r2SCAN+rVV10 gives the reaction (O)2ZrCl2* + H2O → (O)2ZrCl(OH)* + HCl (co-reactant's ligand exchange; following O-H* + ZrCl4 → O-ZrCl3* + HCl and then O-H* + O-ZrCl3* → (O)2ZrCl2* + HCl; the grafted Zr is bonded to two O and one OH of the surface) on a-SiO2 surface with an areal OH density of 4.1 × 10¹⁴ cm⁻² (1.45 nm² supercell) (remark: not checked against measurements; one patch of a glass that a learned potential made) a reaction energy (from the separated reactants to the separated products) of 0.40 eV, a reaction energy (from the separated reactants to the separated products, at the best site found) of 0.27 eV, a reaction energy (from the separated reactants to the adsorbed products, before desorption) of -0.20 eV and a desorption energy of the gaseous product of 0.60 eV.
r2SCAN+rVV10//rev-vdW-DF2 gives CH2CCHN* → CH2CCN* + H* on Al/Cu-terminated θ-CuAl2(101) (remark: not checked against measurements; the surface itself rearranges) a reaction energy (each species adsorbed separately) of 0.62 eV.
RPBE//r2SCAN+rVV10 gives the reaction 2 As (top layer) → As2(g) + a dimer vacancy (desorption of a group V dimer) at the two atoms of one dimer (bare As and bare As) on clean Si(001)-2x1 with its in-plane lattice constant changed by −3.0% (2.22 nm² surface cell) (remark: not checked against measurements) a reaction energy (to the separated products) of 3.36 eV.
RPBE//rev-vdW-DF2 gives the reaction Al(CH3CH(CH2)CH3)* → Al* + CH3CH(CH2)CH3* on Al/Cu-terminated η2-CuAl(001) (axes b < c < a) (remark: this method puts whole depositions too far uphill) a reaction energy (each species adsorbed separately) of 0.01 eV.